Q: What does DD-RSH-CAM give for vanadium (V, which isn't a vacancy) on C's site in 4H-SiC (P63mc) (on the 2a site with 4 Si neighbours at a mean 1.89 Å)?
A: The nearest-neighbour V–C distance, charge state +3 is 2.00 Å, the off-centre displacement of the V atom at charge +3 is 1.55 Å, the nearest-neighbour V–C distance, charge state +2 is 2.01 Å, the off-centre displacement of the V atom at charge +2 is 1.47 Å, the nearest-neighbour V–C distance, charge state +1 is 2.13 Å and the off-centre displacement of the V atom at charge +1 is 1.27 Å.